Calculations on Ge2H6 adsorbed on dried amorphous SiO2 surface exposing strained Si sites (free OH density 1.4 nm⁻²) (1.45 nm² of surface per supercell) with r2SCAN+rVV10 (remark: one patch of a glass that a learned potential made; the slab has a lower form) yield a d_min(Ge_molecule–O_surface) of 3.30 Å and a Q_Bader(adsorbate) of 0.03 e.